First-principles data

normal Si-O bond in the near-interface region of SiO2 on the polar faces of Al0.25Ga0.75N, 1.6 Å into the amorphous SiO2 from interface 1, the metal face, (0001), of Al0.25Ga0.75N against SiO2, total charge 0, reaction: Si-O + HF → Si-F + H-O by r²SCAN (remark: one path at one site in one model; may include a change elsewhere in the stack; not checked against measurements) → forward barrier 1.61 eV, reverse barrier 2.76 eV, reaction energy (final less initial state) -1.14 eV
regular O atom near the interface of amorphous SiO2 on rutile SnO2(101), 5.8 Å into the amorphous SiO2 from interface 1, total charge +1, reaction: O-H → H on another O, sought towards the channel's middle by HSE (remark: one path at one site in one model; not checked against measurements) → forward barrier 0.56 eV, reverse barrier 1.06 eV, reaction energy (final less initial state) -0.50 eV
normal Si–O bond near the SiO2/GaN interface on the (1-100) face, 1.3 Å into the amorphous SiO2 from interface 1, total charge 0, reaction: among the atoms of Si-O + a free H atom, a step that forms O-H by RPBE (remark: one path at one site in one model; a more direct path may be much lower; not checked against measurements) → forward barrier 0.68 eV
Si_2O≡Si• defect near the interface of the La-doped HfO2/SiO2/Si(001) stack, 0.5 Å into the Si from interface 1, the upper (001) face of Si against SiO2, total charge 0, reaction: Si-H → bare Si + H in a nearby bond by r²SCAN (remark: one path at one site in one model; the same calculation in HSE06 missed its lab check) → forward barrier 2.86 eV, reverse barrier 0.63 eV, reaction energy (final less initial state) 2.23 eV
near-interface Si dangling bond (back bonds: 2 Si, 1 O) in HfO2 on Si(001), 0.6 Å into the Si from interface 2, the lower (001) face of Si against HfO2, total charge 0, reaction: Si-H + H2O → Si-OH + H2 by RPBE (remark: one path at one site in one model; not checked against measurements) → forward barrier 1.49 eV, reverse barrier 2.36 eV, reaction energy (final less initial state) -0.86 eV
intact Si–Si bond near the interface between SiO2 and relaxed Si0.25Ge0.75(001), 0.7 Å into the Si0.25Ge0.75 from interface 2, total charge 0, reaction: Si-Si + NH3 → Si-NH2 + H-Si by RPBE (remark: one path at one site in one model; an end point may not be fully relaxed; the path dips below its start; not checked against measurements) → forward barrier 1.76 eV, reaction energy (final less initial state) -0.23 eV
Si3≡Si• dangling bond near the SiO2/Si(001) interface, model 3, 0.8 Å into the Si from interface 2, total charge 0, reaction: Si• + HCl → Si-Cl + H by RPBE (remark: one path at one site in one model; the start was held apart, and is no minimum; the released atom ends up bonded, not free; may include a change elsewhere in the stack; not checked against measurements) → forward barrier 0.59 eV, reaction energy (final less initial state) -0.44 eV
O-vacancy defect close to the Al2O3 (amorphous)/ZnO(11-20) heterointerface, 1.7 Å into the amorphous Al2O3 from interface 1, total charge +2, reaction: H in the O vacancy + H on a nearby anion → the vacancy + H2 by HSE (remark: one path at one site in one model; not checked against measurements) → forward barrier 0.43 eV, reverse barrier 0.42 eV, reaction energy (final less initial state) 0.01 eV
a Ge dangling bond (backed by three Ge) near the interface of Al2O3 on Ge(001), 0.7 Å into the Ge from interface 1, the upper (001) face of Ge against Al2O3, total charge 0, reaction: Ge• + NH3 → Ge-NH2 + H by r²SCAN (remark: one path at one site in one model; the bonds that change differ from those named; the released atom ends up bonded, not free; a carrier stays in the bands, so the reacting atoms have another charge; not checked against measurements) → forward barrier 1.30 eV, reverse barrier 1.67 eV, reaction energy (final less initial state) -0.37 eV
oxygen vacancy (V_O) in the vicinity of the Al2SiO5/GaN(0001) interface, 1.1 Å into the amorphous Al2SiO5 from interface 2, the N face, (000-1), of GaN against Al2SiO5, total charge +1, reaction: H in the O vacancy → the vacancy + H on a nearby anion by HISS (remark: one path at one site in one model; may include a change elsewhere in the stack; not checked against measurements) → forward barrier 2.25 eV, reverse barrier 2.03 eV, reaction energy (final less initial state) 0.22 eV
a regular C-C bond near the interface of SiO2 on the polar faces of 4H-SiC (model 4), 1.1 Å into the 4H-SiC from interface 1, the Si face, (0001), of 4H-SiC against SiO2, total charge 0, reaction: C-C + H2O → C-OH + H-C by HSE (remark: one path at one site in one model; not checked against measurements) → forward barrier 3.34 eV, reverse barrier 2.19 eV, reaction energy (final less initial state) 1.15 eV
N dangling bond (backed by two Si) near the interface of Si3N4 on GaN(1-100), 3.4 Å into the amorphous Si3N4 from interface 2, total charge 0, reaction: N• + H2 → N-H + H by LC-ωPBE (remark: one path at one site in one model; the released atom ends up bonded, not free; more than one step, with one saddle converged; not checked against measurements) → forward barrier 0.23 eV
an O vacancy near the interface of orthorhombic Hf0.5Zr0.5O2(100) on amorphous Al2O3, 5.1 Å into the amorphous Al2O3 from interface 1, total charge +1, reaction: H in the O vacancy → the vacancy + H on a nearby anion by HSE (remark: one path at one site in one model; an end point may not be fully relaxed; not checked against measurements) → forward barrier 3.00 eV, reverse barrier 0.31 eV, reaction energy (final less initial state) 2.69 eV
normal Ge-Ge bond near the interface between Ge(001) and GeO2, 1.1 Å into the Ge from interface 1, total charge 0, reaction: Ge-Ge + HCl → Ge-Cl + H-Ge by HSE (remark: one path at one site in one model; may include a change elsewhere in the stack; not checked against measurements) → forward barrier 1.96 eV, reverse barrier 0.62 eV, reaction energy (final less initial state) 1.34 eV
SiO2 on Si0.75Ge0.25(001) coherently strained to Si, Si dangling bond (backed by two Si and one Ge, a model of the Pb1 centre) near the interface, 1.0 Å into the Si0.75Ge0.25 from interface 1, total charge 0, reaction: Si-F + H2O → Si-OH + HF by HISS (remark: one path at one site in one model; a higher saddle may be missing; not checked against measurements) → forward barrier 1.43 eV, reverse barrier 1.02 eV